Computed values

BaMgBiH (space group No. 156) by r2SCAN → atomic volume 26.9 Å3/atom
ordered Al<sub>0.5</sub>Sc<sub>0.5</sub>N (space group No. 12), under biaxial strain of -3% in the (100) plane by SevenNet-l3i5 (machine-learned potential) → ΔE vs. the undeformed cell 29.71 meV per atom, average in-plane stress (tensile positive) -16.39 GPa